{"formula": "pristine (001) facet of C54-type TiSi₂", "case": "surface Ti atom (bonded to H and 8 Si, and to C of the adsorbate; level with the adsorbate-free surface's top heavy atom) beside intact adsorbed AlEt3, surface concentration Γ = 0.64 nm⁻²", "xc": "r²SCAN+rVV10", "remark": "the thin slab distorts; the surface is metastable, as it has a lower form", "internuclear distance of the titanium-hydrogen bond [Å]": 2.18, "smallest bonded Ti–Si distance [Å]": 2.55, "d_max(Ti–Si) [Å]": 2.90, "r(Ti_surf–C_ads) [Å]": 2.64}
{"formula": "glassy InGaZnO₄", "case": "O atom (bonded to 2 In, 1 Ga and 1 Zn; 3.79 Å from the defect) at an O vacancy (charge +2; the missing O was bonded to 1 In, 1 Ga and 2 Zn; nearest metals Ga at 2.0 Å, Zn at 2.1 Å, Zn at 2.2 Å, In at 2.4 Å and Ga at 3.5 Å)", "xc": "r²SCAN", "remark": "not checked against measurements; a learned potential made the glass; without the cell's charged background, about 0.2 eV higher per unit of positive charge; with the core hole its sign may differ", "O 1s BE shift (initial state only) vs. mean O BE of the defect-free film [eV]": 0.89, "initial-state chemical shift of the O 1s XPS binding energy from the same atom's defect-free value [eV]": 0.09}
{"formula": "polar orthorhombic (Pca21) HfO₂ with Al on 6.25% of the cation sites and V on 6.25% of the cation sites", "case": "fully relaxed, single Hf₂₈Al₂V₂O₆₄ SQS", "xc": "r²SCAN", "remark": "not checked against measurements", "orientationally averaged ε∞": 4.81}
{"formula": "gas-phase reaction Ge(OMe)4 + H2O → Ge(OH)(OMe)3 + MeOH", "xc": "ωB97M(2)//PBE0-D3(BJ)", "remark": "not checked against measurements", "molar enthalpy of reaction, Δ_rH_m, at 298 K [kJ/mol]": 2.6}
{"formula": "β-Si3N4", "sg": "P63/m", "case": "interstitial Rh, net spin 0 μB at charge -1 and 1 μB at charge -2", "xc": "HISS", "remark": "one charge is never the lowest (negative U); this method missed its lab check", "(−1/−2) charge transition level above the VBM [eV]": 6.39, "(−1/−2) charge transition level below the CBM [eV]": 0.23}
{"formula": "hydroxylated monoclinic ZrO2(-111), with 4.5 bridging OH per nm², carrying the product of O-H* + RuO4 → O-RuO3(OH)*", "case": "reaction RuO3(OH)* + H2 → RuHO3* + H2O, in-plane cell area 1.33 nm²", "xc": "HSE06-D3(BJ)//r²SCAN+rVV10", "remark": "not checked against measurements", "Ea from the adsorbed state [eV]": 1.03, "transition-state energy referenced to the reactants at infinite separation [eV]": 0.91, "ΔE, separated reactants → adsorbed products [eV]": -0.19, "net reaction energy with reactants and products at infinite separation [eV]": 0.63, "reaction energy from the separated reactants to the separated products, with the surface annealed [eV]": 0.08, "byproduct desorption energy, E_des [eV]": 0.82}
{"formula": "the aqueous reaction H2O + Si(OH)3(OSiF3) → SiF3(OH) + Si(OH)4", "case": "undissociated molecules at 1 mol/L in pure water, no explicit solvent", "xc": "ωB97M-V/SMD//B3LYP-D4", "remark": "checked against only a few measurements", "reaction free energy at 25 °C [kJ/mol]": -0.7, "electronic energy change of the reaction [kJ/mol]": 16.5}
{"formula": "gas-phase ion-pair formation e⁻ + MoCpCl → MoCl⁺ + Cp⁻ + e⁻", "xc": "PBE0-D3(BJ)//ωB97X-D3(BJ)", "remark": "not checked against measurements", "thermochemical threshold at 0 K [eV]": 10.14}
{"formula": "Si", "case": "As-C pair (As_Si–C_Si), charge -1, atom: C with 3 Si at 1.87 to 1.88 Å, part of the defect", "xc": "PBEsol ΔSCF on r²SCAN geometries", "remark": "such values missed their lab check; one k-point can split like atoms by about 0.3 eV", "C 1s core-level binding energy shift relative to substitutional C on the Si site in charge state 0 [eV]": -1.95}
{"formula": "Al", "sg": "Fm-3m", "case": "impurity-diffusion jump of one zinc atom into a neighboring aluminum vacancy, d = 2.83 Å, Δ(x, y, z) = (0, 0.5, 0.5) in fractional coordinates", "xc": "PBEsol + a wind-force scattering model", "remark": "the same calculation in r2SCAN missed its lab check", "K (= Z*w·ρ, j ∥ jump direction, negative along the electron flow) [uOhm cm]": -73}
{"formula": "HfO₂, polar orthorhombic phase (Pca21)", "case": "(101)-oriented film at +1% biaxial strain, lowest unconstrained polarization-switching path found for 32 formula units", "xc": "PBEsol", "remark": "not checked against measurements", "transition-state energy for polarization switching, relative to the initial polar state [meV per formula unit]": 64.1}
{"formula": "isolated neutral Ti–Os atom pair", "case": "in the lowest electronic state located", "xc": "scalar-relativistic r²SCAN", "HOMO energy at 1.3 Å [eV]": -3.67, "HOMO energy at 1.4 Å [eV]": -3.83, "HOMO energy at 1.5 Å [eV]": -4.05, "HOMO energy at 1.6 Å [eV]": -4.32, "HOMO energy at 1.8 Å [eV]": -4.31}
{"formula": "reaction Sc(CH3CH(CH2)CH3)Cp2* → Sc(CH3C(CH2)CH3)Cp2* + H* on Al/Sc-terminated Al3Sc(111)", "xc": "harmonic transition-state theory on optB88-vdW//rev-vdW-DF2", "remark": "the same calculation in rev-vdW-DF2 missed its lab check on barriers", "log10 kb (s⁻¹ per site, unit coverages) at 300 °C": 8.4}
{"formula": "EI fragmentation of gaseous Mn(O₂CH) to Mn⁺ (Mn(O₂CH) + e⁻ → Mn⁺ + O₂CH + 2e⁻)", "xc": "PBE0-D3(BJ)//ωB97X-D3(BJ)", "remark": "not checked against measurements", "thermochemical threshold at 0 K [eV]": 10.98}
{"formula": "Cl dopant at the O site of amorphous In-Ga-O with cation ratio In:Ga = 1:2", "case": "on a threefold O site with Ga neighbors at 1.87, 1.88 and 2.04 Å in the pristine host, Fermi energy at the conduction band edge, with respect to ½Cl₂ and ½O₂", "xc": "DD-PBE0", "remark": "a learned potential made the glass; not checked against measurements; one site in one model", "E^f (q = +1) [eV]": 2.89, "E^f (q = -1) [eV]": 3.57}
{"formula": "AlMe2Cl adsorbed on bare GaP(110)", "case": "coverage 0.80 per nm², intact", "xc": "ωB97M-V//r²SCAN+rVV10", "remark": "the same calculation in r2SCAN+rVV10 missed its lab check", "E(adsorbate/surface) − E(surface) − ½E([AlMe2Cl]2) [eV]": -1.12}
{"formula": "bilayer of a-HfO₂ on top of a-InGa₃Zn₂O₈", "case": "O atom (bonded to 1 Ga at 1.85 Å, 1 Zn at 1.85 Å and 1 In at 2.08 Å; 6.3 Å into the amorphous InGa3Zn2O8 from the interface) in a stack", "xc": "HSE06 ΔSCF", "remark": "atoms' shifts narrowly missed their lab check; one small model of the interface", "ΔEB(O 1s) referenced to the average line position inside the a-InGa₃Zn₂O₈ layer [eV]": 0.06}
{"formula": "4H-SiC (P63mc) with P on 1.56% of the Si sites (7.6×10²⁰ cm⁻³)", "case": "periodic array of neutral dopants, site beside 4 C (quasi-cubic), at the undoped r2SCAN lattice, site symmetry 3m, no spin-orbit coupling", "xc": "TASK on r²SCAN geometries", "remark": "not checked against measurements; another form is close in energy, and other methods may prefer it", "rigid-band Fermi level above the CBM of the pristine host at the same electron density [eV]": 0.336, "density of states at the Fermi energy for a rigid-band model of the pristine host with equal electron density [per eV per cm³]": 5.2e+21}
{"formula": "Hf₀.₅Zr₀.₅O₂ (Pca2₁) doped with Ce at 6.25% of the cation sublattice", "case": "zero stress, single Hf₁₅Zr₁₅Ce₂O₆₄ SQS cell, homogeneous polarization switching with polar and spacer layers interchanged", "xc": "LDA", "remark": "not checked against measurements", "end-point energy difference of the switching path (final minus initial) at fixed dopant arrangement [meV per formula unit]": -0.3, "Psp (half the switching charge along c) [μC/cm²]": 53.8}
{"formula": "O₂* → 2 O* on CH₂CHCH₂-precovered Rh(111) (3.0 CH₂CHCH₂/nm²)", "case": "slab cell with a surface area of 1.01 nm²", "xc": "r²SCAN+rVV10//rev-vdW-DF2", "remark": "the same calculation in rev-vdW-DF2 missed its lab check on clean surfaces' barriers; the slab's lower magnetic state isn't used; the clean surface's value is doubtful", "ETS(covered) − ETS(clean), both relative to the gas phase [eV]": -0.21}
{"formula": "distorted cubic TaN(100) without adsorbates", "case": "surface Ta atom (bonded to H and 5 N; 0.5 Å below the adsorbate-free surface's top heavy atom) beside reacted AsH3 (split into AsH2 (on Ta) and H (on Ta)), surface concentration Γ = 0.65 nm⁻²", "xc": "PBEsol ΔSCF on r²SCAN+rVV10 geometries", "remark": "its lab check passed, but had no case like this; the thin slab distorts; the surface is metastable, as it has a lower form; the slab is probably too thin, so it may be 0.4 eV off; other products may be lower", "Ta 4f7/2 BE shift from the substrate signal [eV]": -0.29}
{"formula": "the reaction POF3* → PF3* + O* on Mo(110)", "xc": "r²SCAN+rVV10//rev-vdW-DF2", "remark": "the same calculation in rev-vdW-DF2 missed its lab check", "intrinsic activation energy of the surface step, from the adsorbed reactant [eV]": 0.06, "transition-state energy relative to the gas-phase reactant [eV]": -1.84}
{"formula": "gaseous CoOF2", "case": "name: difluorooxocobalt", "xc": "ωB97X-D3(BJ)", "harmonic frequency ω_1 (of 6 modes, lowest first) [cm-1]": 181, "harmonic frequency ω_2 (of 6 modes, lowest first) [cm-1]": 206, "harmonic frequency ω_3 (of 6 modes, lowest first) [cm-1]": 240, "harmonic frequency ω_4 (of 6 modes, lowest first) [cm-1]": 650, "harmonic frequency ω_5 (of 6 modes, lowest first) [cm-1]": 785, "harmonic frequency ω_6 (of 6 modes, lowest first) [cm-1]": 1004}
{"formula": "bare Ru(0001) as against amorphous SiO₂ with 4.1 × 10¹⁴ OH/cm²", "case": "initial uptake of tricarbonyl(trimethylenemethane)ruthenium with no inhibitor, precursor supplied at 10 Pa", "xc": "transition-state theory on r²SCAN+rVV10 (no better than guessing on published processes)", "remark": "this method missed its lab check on sticking probabilities; first steps on ideal surfaces, not a film's selectivity; one patch of a glass that a learned potential made; the limits are for a further step that takes 1 s or no time; the reference surface relaxed to a lower form; the slab has a lower form; this approach missed its lab check on selectivity; uptake on Ru(0001) may be too high", "lower bound on the uptake rate on Ru(0001) relative to that on SiO₂ at 250 °C, as log10": 7.3, "lower bound on the uptake rate on Ru(0001) relative to that on SiO₂ at 350 °C, as log10": 7.0, "log10(uptake rate on Ru(0001) / uptake rate on SiO₂) at 250 °C, upper limit": 8.8, "log10(uptake rate on Ru(0001) / uptake rate on SiO₂) at 350 °C, upper limit": 10.3}
{"formula": "aqueous conversion of [RuO2F(OH)(H2O)] (trigonal bipyramidal, triplet) to [RuOF(OH)3] (trigonal bipyramidal, singlet)", "case": "reaction balanced with liquid water", "xc": "ωB97M-V/SMD//B3LYP-D4 with no outer waters", "remark": "not checked against measurements", "ΔG°(25 °C) [kJ/mol]": -6.4}
{"formula": "gaseous PMe2(NCO)", "case": "name: (isocyanato)dimethylphosphine", "xc": "ωB97M-V//ωB97X-D3(BJ)", "remark": "not checked against measurements; the ion is at best metastable; a dipole-bound anion wouldn't show in this basis", "adiabatic EA (anion relaxes to weakly associated fragments) [eV]": -0.01}
{"formula": "5-layer stack of WS2 in AbA CaC AbA BcB CaC stacking", "case": "stacking order: bottom → top, anions: uppercase", "xc": "rev-vdW-DF2", "remark": "not checked against measurements", "change in average atomic-site electrostatic potential from layer 1 to layer 2 (numbered from the bottom up) [mV]": 68.5, "change in average atomic-site electrostatic potential from layer 2 to layer 3 (numbered from the bottom up) [mV]": -60.6, "change in average atomic-site electrostatic potential from layer 3 to layer 4 (numbered from the bottom up) [mV]": -61.2, "change in average atomic-site electrostatic potential from layer 4 to layer 5 (numbered from the bottom up) [mV]": -68.9}
{"formula": "3C-SiC", "sg": "F-43m", "case": "Zn on Si's site, in its lowest form at each charge", "xc": "DD-r²SCAN", "remark": "not checked against measurements", "Ω_rel for q = -2 with EF at the valence-band maximum [Å3]": 5.9, "ΔV_rel (q = -2, EF = EC) [Å3]": 6.5, "dΔE_f/dε for (001) in-plane biaxial strain (positive in tension), q = -2, εF = 0 at the VBM [meV/%]": -117, "strain sensitivity of the charged-state formation energy at the VBM, q = -2, uniaxial tensile stress along [110], signed per unit tensile strain [meV/%]": -62}
{"formula": "SiBr₂(CH₃)₂* dissociation to SiBr(CH₃)₂* + Br* at the (110) surface of tungsten", "xc": "harmonic transition-state theory on RPBE//rev-vdW-DF2", "remark": "the barrier may be too low, as DFT didn't follow the whole path; the reactant is unbound in this method, so this means little", "log10 of the forward rate constant in s⁻¹ at 200 °C": 7.9, "log10 of the forward rate constant in s⁻¹ at 300 °C": 8.7, "log10 of the forward rate constant in s⁻¹ at 400 °C": 9.3}
{"formula": "AlN", "sg": "P6₃mc", "case": "ordered substitutional alloy with Fe occupying 1/8 of the Al sites, hexagonal wurtzite, P3m1-symmetric Al₇FeN₈ cell with no net charge, shear deformation in the (10-10)[-12-10] system, otherwise stress-free", "xc": "r²SCAN", "strain perpendicular to the slip plane at a shear strain of 21% [%]": 2.8, "strain perpendicular to the slip plane at a shear strain of 22.9% [%]": 3.2, "strain perpendicular to the slip plane at a shear strain of 24.5% [%]": 3.4, "strain perpendicular to the slip plane at a shear strain of 26.2% [%]": 3.7, "strain perpendicular to the slip plane at a shear strain of 28% [%]": 3.9}
{"formula": "product-complex minimum on the gas-phase potential energy surface for SiCl(CH₃)₃ + Si(O)(OSiH₃)₃ → SiCl(CH₂)(CH₃)₂ + Si(OH)(OSiH₃)₃", "case": "doublet; second reactant: a molecular model of a non-bridging oxygen, which is an Si-O radical; surface modeled: silica", "xc": "ωB97X-D3(BJ)", "scissile C–H bond distance [Å]": 3.17, "Mayer bond order (MBO) of the C–H bond cleaved during the reaction": 0.00, "O-H internuclear distance for the bond formed in going from reactants to products [Å]": 0.97, "Mayer bond order for the oxygen–hydrogen bond established in the course of the reaction": 0.91}
{"formula": "hydrogenated amorphous silicon carbonitride (SiCN:H) with 39% H (modelled as Si36N22C28H54)", "case": "reaction Si-N + HCl → Si-Cl + H-N of one molecule with one Si-N bond, at one 1.77 Å bond picked for a low transition state, with the attacked Si bonded to 2 N and 2 C, and the leaving N to 1 H and 2 Si at angles of 116° and 118° to the bond, in the product", "xc": "r²SCAN+rVV10", "remark": "the glass is a bond-switching model; the molecule falls apart with no barrier; the attacked bond doesn't fully break", "Bader atomic charge Q of the attacked silicon centre [e]": 2.84, "q_Bader(leaving N) [e]": -1.65, "net atomic charge of the molecule's Cl from Bader analysis [e]": -0.76, "q_Bader(transferred H) [e]": 0.45}